1. monoclinic MgSnI4 (C2/m), (1 0 0) slab: r2SCAN+rVV10 semilocal ionisation energy 5.63 eV, semilocal electron affinity 3.32 eV
2. monoclinic Y2CdSe4 (P2/c): r2SCAN net magnetic moment 0.00 μB/atom
3. trigonal ZnIr2Se4 (P-3m1): HSE06 calculated least direct gap 0.72 eV
4. orthorhombic SmPtGe (Pnma): r2SCAN (remark: 4f moments left out) net magnetic moment 0.00 μB/atom
5. monoclinic TlSbO2 (C2/c): r2SCAN+rVV10 density 7.47 g/cm³, energy above competing phases -14 meV/atom, cohesive energy 3.93 eV/atom
6. orthorhombic SrBeSi (Imma): r2SCAN formation energy -0.16 eV/atom
7. orthorhombic LaRh (Cmcm): PBEsol net magnetic moment 0.00 μB/atom
8. rutile TiO2 (P42/mnm): r2SCAN formation energy -3.33 eV/atom; vs lab value: formation enthalpy = -218 kcal/mol, or -3.15 eV/atom (rutile)